A C atom (bonded to 3 C) of intact adsorbed Pt(MeCp)Me3 on clean TiN(100) (coverage 0.86 per nm²) was studied in r2SCAN ΔSCF on r2SCAN+rVV10 geometries (remark: not checked against measurements; partly dissociated, with a bond stretched by over 18%), where its core-level C 1s binding-energy shift (relative to C bonded to 3 C and Pt in gaseous Pt(MeCp)Me3, after adding the adsorbate-free surface's work function) equals -3.00 eV, its initial-state part of the C 1s shift (relative to C bonded to 3 C and Pt in gaseous Pt(MeCp)Me3, after adding the adsorbate-free surface's work function) equals -1.17 eV and its final-state (screening) part of the C 1s shift (relative to C bonded to 3 C and Pt in gaseous Pt(MeCp)Me3, after adding the adsorbate-free surface's work function) equals -1.83 eV.
A C atom (bonded to 2 H, C and Al, and to Hf of the surface) of intact adsorbed AlEt3 on bare (-111) surface of monoclinic HfO2 (coverage 0.76 per nm²) was studied in HSE06 ΔSCF on r2SCAN+rVV10 geometries (remark: not checked against measurements), where its core-level C 1s binding-energy shift (relative to C bonded to 2 H, C and Al in gaseous AlEt3) equals -0.61 eV.